* free-standing θ-Al₂O₃(2̄01) slab (C2/m) with 2 cation layers, Miller indices referred to a 11.8 × 2.9 × 5.6 Å cell, clean surface: HSE06 on r2SCAN+rVV10 geometries (remark: not checked against measurements) energy of the crystal that it was cut from relative to the bulk α (corundum, R-3c) phase 44.9 meV per cation